First-principles data

CsRbLi4P2 (Pmm2) was studied in rVV10+SOC, where its elastic Debye temperature equals 248.8 K.

SrCaSbI (R3m, No. 160) was studied in PBEsol, where its elastic Debye temperature equals 183.8 K.

ordered MgSe₀.₇₅Te₀.₂₅ (R3m, No. 160) was studied in PBEsol, where its elastic Debye temperature equals 222.4 K.

W₅Pt (Cmmm, No. 65) was studied in PBEsol, where its elastic Debye temperature equals 279.2 K.

Within PBEsol, LiCuH (P4/mmm, No. 123) is found to have an elastic Debye temperature of 441.2 K.

TlFeB₂O₆ (R-3, No. 148) was studied in PBEsol (remark: not the ground state), where its elastic Debye temperature equals 491.7 K.

Within PBEsol, MgSi (Pnma, No. 62) is found to have an elastic Debye temperature of 448.1 K.

ordered Mg₀.₅Zn₀.₅Se (R3m, No. 160) was studied in optPBE-vdW, where its elastic Debye temperature equals 252.9 K.

RbLiS (P4/nmm) was studied in PBEsol, where its elastic Debye temperature equals 274.6 K.

Within r2SCAN, copper indium diselenide (P3m1, No. 156) is found to have an elastic Debye temperature of 213.7 K. Measurements on CuInSe2 (chalcopyrite, I-42d) find a Debye temperature of 218 K.

PtAs2 (C2/c) was studied in PBEsol, where its elastic Debye temperature equals 286.3 K. In the lab, PtAs2 (Pa-3) shows a Debye temperature of 325 K (approximate).

PtPd₂In (P4/mmm, No. 123) was studied in HSE06, where its elastic Debye temperature equals 259.5 K.

Within HSE06, V₅Zn (Cmmm, No. 65) is found to have an elastic Debye temperature of 417.6 K.

Within PET-MAD-S 1.6 (machine-learned potential), BeZnPb₂Sb₂As₂ (P1, No. 1) is found to have an elastic Debye temperature of 213.1 K.

Within PBEsol, La5YAl2C2 (I4/mmm) is found to have an elastic Debye temperature of 298.4 K.

NaAuBaTe₂ (P2/c, No. 13) was studied in PET-OMat-S (machine-learned potential), where its elastic Debye temperature equals 118.3 K.